Formula & System & Method & r(C–I) for the bond being broken [Å] & Breaking-bond C-I MBO & Length of the forming Co–C bond [Å] & Mayer bond order of the developing cobalt–carbon bond & Length of the forming Co–I bond [Å] & Mayer bond order of the developing cobalt–iodine bond \\
\hline
oxidative addition (OA) saddle point of the gas-phase reaction CoCl2 + CH3CH2I → Co(C2H5)Cl2I & doublet path & ωB97X-D3(BJ) & 2.71 & 0.33 & 1.97 & 0.72 & 2.43 & 0.92 \\